Calculated properties

Ag1 O2 Y1 (space group R-3m) by r²SCAN -> static dielectric constant 10
Ba2 Ca1 O6 U1 (space group P2<sub>1</sub>/c) by r²SCAN -> static dielectric constant 16
Ca2ScSbO6 (space group C2/m) by r²SCAN -> static dielectric constant 23
SrCaCo(PO4)2 (space group P-1) by PBEsol+U -> static dielectric constant 10
C<sub>10</sub>H<sub>16</sub>Li<sub>4</sub>N<sub>2</sub>O<sub>10</sub> (space group P-1) by r2SCAN and r2SCAN+rVV10 -> static dielectric constant 4
MgMnO2 (space group R-3m) by r2SCAN+U and HSE06 -> static dielectric constant 15
BaMo2O4(PO4)2 (space group P21/c) by r²SCAN -> static dielectric constant 11
Cu2 Mg2 P4 Sr3 (space group P-3m1) by r²SCAN -> static dielectric constant 15
SnNb2O6 (space group C2/c) by r²SCAN -> static dielectric constant 106
Lu1 Te2 Tl1 (space group R-3m) by r2SCAN and r2SCAN+rVV10 -> static dielectric constant 20
F8 Pd2 Sr1 (space group C2/m) by r2SCAN and HSE06 -> static dielectric constant 6
C<sub>10</sub>H<sub>24</sub>CdCl<sub>2</sub>N<sub>4</sub>S<sub>2</sub> (space group P-1) by r2SCAN and r2SCAN+rVV10 -> static dielectric constant 5